Within LC-ωPBE, a Ga dangling bond with two Sb and one O back-bond near the Al2O3/Ga-terminated GaSb(001) interface (0.2 Å into the GaSb from interface 1, the upper cation-terminated (001) face of GaSb against Al2O3, total charge 0, reaction: Ga• + H2 → Ga-H + H) (remark: one path at one site in one model; the released atom ends up bonded, not free; not checked against measurements) is found to have a ΔEIS vs. DB⁰ + H2(g) of 0.24 eV, a transition-state energy, ETS, with the bare neutral dangling bond and H2 in the gas phase as the energy zero of 1.95 eV and a reaction energy ΔEr with non-interacting reactants and non-interacting products of 1.31 eV.
a near-interface N dangling bond back-bonded to two Al and one Ga for SiO2 on polar Al0.25Ga0.75N faces (0.8 Å into the Al0.25Ga0.75N from interface 2, the N face, (000-1), of Al0.25Ga0.75N against SiO2, total charge 0, reaction: N• + H2 → N-H + H) was studied in HSE06 (remark: one path at one site in one model; not checked against measurements), where its ΔEIS vs. DB⁰ + H2(g) equals 0.68 eV, its transition-state energy, ETS, with the bare neutral dangling bond and H2 in the gas phase as the energy zero equals 0.75 eV, its final-state energy on the reaction path, measured from the unreacted neutral dangling bond and isolated H2 equals 0.10 eV and its reaction energy ΔEr with non-interacting reactants and non-interacting products equals -0.29 eV.